CaIr [P63/mmc]
functional: r2SCAN meta-GGA
bare intraband plasma frequency ħω_p: 5.87 eV
lowest bare plasma energy over all polarisations: 1.98 eV
ħω of the lowest plasmon: 10.66 eV
interband threshold energy E_ib: 1.22 eV
solar absorptance at zero transmittance: 54 %
T_lum (film thickness 10 nm): 36 %